Within DFT-HSE06, phenacite-type Ge3N4 is found to have a calculated Eg^dir of 3.228 eV.
The (001) surface of AuCuAl2 (P21/m) (18.9 Å film) was studied in DFT (LDA) (remark: doubtful: it includes the strain energy of another functional's geometry), where its surface energy per unit area equals 1.95 J/m^2.